Computed values

Task: estimate the r²SCAN result for a (110)-oriented surface of orthorhombic Co3Be5 in Cmmm, #65 (treated as non-magnetic).
Answer: surface energy 3.0 J/m²

Q: What does r²SCAN give for a (101)-oriented surface of monoclinic Ga7AlNb8O32 in Cm, #8?
A: The surface energy is 1.0 J/m².

Task: estimate the r²SCAN result for a (311)-oriented surface of rock-salt gallium nitride.
Answer: surface energy 1.4 J/m²

Task: estimate the r²SCAN+rVV10 result for a (110)-oriented surface of cubic In7AlP8 in F-43m, #216.
Answer: surface energy 0.9 J/m²

Task: estimate the r²SCAN result for the (20-3) surface of Hf3Pd3Al2 in C2/m.
Answer: surface energy 1.9 J/m²

Task: estimate the r²SCAN result for the (041) surface of Rh6CuIn3Ga2 in Cmmm.
Answer: surface energy 1.7 J/m²

Q: What does r²SCAN give for the (111) surface of Ta5GeSi2 in I4/mcm?
A: The surface energy is 2.7 J/m².

Q: What does r²SCAN give for a (11-20)-oriented surface of hexagonal Li3PdCu3 in P63/m, #176?
A: The surface energy is 1.0 J/m².

Task: estimate the r²SCAN result for the (10-10) surface of IrZn in P-6m2.
Answer: surface energy 1.7 J/m²

Q: What does r²SCAN+rVV10 give for a (11-24)-oriented surface of nickeline (nickel arsenide) (treated as non-magnetic)?
A: The surface energy is 1.3 J/m².

Task: estimate the r²SCAN result for a (20-3)-oriented surface of monoclinic Sr3CaTi4O12 in C2, #5.
Answer: surface energy 1.1 J/m²

Q: What does r²SCAN give for a (041)-oriented surface of orthorhombic RbYZnTe3 in Cmcm, #63?
A: The surface energy is 0.3 J/m².

Task: estimate the r²SCAN result for a (110)-oriented surface of tetragonal Co2ZnSi in P4/mmm, #123.
Answer: surface energy 2.0 J/m²

Q: What does r²SCAN give for a (221)-oriented surface of cubic CoAl31 in Pm-3m, #221 (treated as non-magnetic)?
A: The surface energy is 1.1 J/m².

Q: What does r²SCAN give for a (001)-oriented surface of monoclinic Cu6Zn3Sn3Se4S8 in Cm, #8 (remark: may be polar)?
A: The surface energy is 0.9 J/m².

Task: estimate the r²SCAN result for the (001) surface of Zr3GeO8 in I-42m.
Answer: surface energy 1.3 J/m²